r²SCAN with spin–orbit coupling gives C14H20BClFeOSn [P-1] a valence-band spin splitting of 0.00 meV, a VB spin-splitting coefficient α of 0.00 eV Å, a spin splitting of the conduction band of 0.00 meV and a spin-splitting parameter α of the conduction band of 0.00 eV Å.
r²SCAN with spin–orbit coupling predicts that NaLiBa2Br6 [P21/c] has a valence-band spin splitting of 0.00 meV, a VB spin-splitting coefficient α of 0.00 eV Å, a spin splitting of the conduction band of 0.00 meV and a spin-splitting parameter α of the conduction band of 0.00 eV Å.
r²SCAN with spin–orbit coupling gives LiCaOCl [P63mc, #186] a valence-band spin splitting of 0.00 meV and a spin splitting of the conduction band of 0.00 meV.
r²SCAN with spin–orbit coupling predicts that C12H13N3 [P-1, #2] has a valence-band spin splitting of 0.00 meV, a VB spin-splitting coefficient α of 0.00 eV Å, a spin splitting of the conduction band of 0.00 meV and a spin-splitting parameter α of the conduction band of 0.00 eV Å.
r²SCAN with spin–orbit coupling predicts that C19H15N2P [P-1, #2] has a valence-band spin splitting of 0.00 meV, a VB spin-splitting coefficient α of 0.00 eV Å, a spin splitting of the conduction band of 0.00 meV and a spin-splitting parameter α of the conduction band of 0.00 eV Å.
r²SCAN with spin–orbit coupling predicts that SrBeF4 [P21/c, #14] has a valence-band spin splitting of 0.00 meV, a VB spin-splitting coefficient α of 0.00 eV Å, a spin splitting of the conduction band of 0.00 meV and a spin-splitting parameter α of the conduction band of 0.00 eV Å.
r²SCAN with spin–orbit coupling gives ZnB12H12 [P-1, #2] a valence-band spin splitting of 0.00 meV, a VB spin-splitting coefficient α of 0.00 eV Å, a spin splitting of the conduction band of 0.00 meV and a spin-splitting parameter α of the conduction band of 0.00 eV Å.
r²SCAN with spin–orbit coupling predicts that C24H40O2 [P-1, #2] has a valence-band spin splitting of 0.00 meV, a VB spin-splitting coefficient α of 0.00 eV Å, a spin splitting of the conduction band of 0.00 meV and a spin-splitting parameter α of the conduction band of 0.00 eV Å.
r²SCAN with spin–orbit coupling gives H2Se [Pbcm, #57] a valence-band spin splitting of 0.00 meV, a VB spin-splitting coefficient α of 0.00 eV Å, a spin splitting of the conduction band of 0.00 meV and a spin-splitting parameter α of the conduction band of 0.00 eV Å.
r²SCAN with spin–orbit coupling predicts that ternary skutterudite Rh2Ge3Se3 [R-3] has a valence-band spin splitting of 0.00 meV, a VB spin-splitting coefficient α of 0.00 eV Å, a spin splitting of the conduction band of 0.00 meV and a spin-splitting parameter α of the conduction band of 0.00 eV Å.
r²SCAN with spin–orbit coupling gives K2VSeS2 [P-1] a valence-band spin splitting of 0.00 meV, a VB spin-splitting coefficient α of 0.00 eV Å, a spin splitting of the conduction band of 0.00 meV and a spin-splitting parameter α of the conduction band of 0.00 eV Å.
r²SCAN with spin–orbit coupling gives C9H7AgN2 [P21] a valence-band spin splitting of 7 meV and a spin splitting of the conduction band of 0.00 meV.
r²SCAN with spin–orbit coupling predicts that Na2Cd3O4 [C2/m, #12] has a valence-band spin splitting of 0.00 meV, a VB spin-splitting coefficient α of 0.00 eV Å, a spin splitting of the conduction band of 0.00 meV and a spin-splitting parameter α of the conduction band of 0.00 eV Å.
r²SCAN with spin–orbit coupling predicts that LiTlP2O7 [P21] has a valence-band spin splitting of 10 meV, a VB spin-splitting coefficient α of 0.08 eV Å and a spin splitting of the conduction band of 0.00 meV.
r²SCAN with spin–orbit coupling predicts that Ba2SnS4 [P21/m, #11] has a valence-band spin splitting of 0.00 meV, a VB spin-splitting coefficient α of 0.00 eV Å, a spin splitting of the conduction band of 0.00 meV and a spin-splitting parameter α of the conduction band of 0.00 eV Å.
r²SCAN with spin–orbit coupling predicts that SrMoO4 [P21/c, #14] has a valence-band spin splitting of 0.00 meV, a VB spin-splitting coefficient α of 0.00 eV Å, a spin splitting of the conduction band of 0.00 meV and a spin-splitting parameter α of the conduction band of 0.00 eV Å.
r²SCAN with spin–orbit coupling gives Y2OTe2 [Ibam, #72] a valence-band spin splitting of 0.00 meV, a VB spin-splitting coefficient α of 0.00 eV Å, a spin splitting of the conduction band of 0.00 meV and a spin-splitting parameter α of the conduction band of 0.00 eV Å.
r²SCAN with spin–orbit coupling predicts that C15H14Cl2FNO3 [P-1, #2] has a valence-band spin splitting of 0.00 meV, a VB spin-splitting coefficient α of 0.00 eV Å, a spin splitting of the conduction band of 0.00 meV and a spin-splitting parameter α of the conduction band of 0.00 eV Å.
r²SCAN with spin–orbit coupling gives SrLaAgTe3 [C2/m, #12] a valence-band spin splitting of 0.00 meV, a VB spin-splitting coefficient α of 0.00 eV Å, a spin splitting of the conduction band of 0.00 meV and a spin-splitting parameter α of the conduction band of 0.00 eV Å.
r²SCAN with spin–orbit coupling predicts that C5H4NI [Fdd2, #43] has a valence-band spin splitting of 1 meV and a spin splitting of the conduction band of 1 meV.
r²SCAN with spin–orbit coupling predicts that C12H18N6O [C2/c] has a valence-band spin splitting of 0.00 meV, a VB spin-splitting coefficient α of 0.00 eV Å, a spin splitting of the conduction band of 0.00 meV and a spin-splitting parameter α of the conduction band of 0.00 eV Å.
r²SCAN with spin–orbit coupling gives C7H14Ag2N4S2 [P-1, #2] a valence-band spin splitting of 0.00 meV, a VB spin-splitting coefficient α of 0.00 eV Å, a spin splitting of the conduction band of 0.00 meV and a spin-splitting parameter α of the conduction band of 0.00 eV Å.
r²SCAN with spin–orbit coupling predicts that K6NbTlAs4 [Pnma, #62] has a valence-band spin splitting of 0.00 meV, a VB spin-splitting coefficient α of 0.00 eV Å, a spin splitting of the conduction band of 0.00 meV and a spin-splitting parameter α of the conduction band of 0.00 eV Å.
r²SCAN with spin–orbit coupling predicts that RaZnH4 [Pnma, #62] has a valence-band spin splitting of 0.00 meV, a VB spin-splitting coefficient α of 0.00 eV Å, a spin splitting of the conduction band of 0.00 meV and a spin-splitting parameter α of the conduction band of 0.00 eV Å.